DFT results

1. monoclinic Nb2TaAsO10 (Pm): r2SCAN average distance from the As site to its 5 nearest neighbors 1.843 Å
2. monoclinic Ru4YLaAs4 (C2/m): PBE average distance from the As site to its 5 nearest neighbors 2.495 Å